1. (101)-oriented α-cristobalite SiO2 with 4.9 single surface silanol groups per square nanometer, etch step (*O)2GeF2 + HF(g) + H2O(g) → (*O)GeF3 + *OH + H2O(g) (HF breaking the Ge-O back bond, with H2O as the proton's relay; once the site has reacted with 1 HF; Ge in place of the reacting Si atom), supercell cross-section 1.63 nm²: r2SCAN+rVV10 (remark: not checked against measurements) co-adsorption energy of both molecules before reaction (negative if bound) -1.56 eV, reaction energy (from the separated reactants to the separated products) -0.32 eV, reaction energy (from the separated reactants to the adsorbed products, before desorption) -1.00 eV, desorption energy of the gaseous product 0.67 eV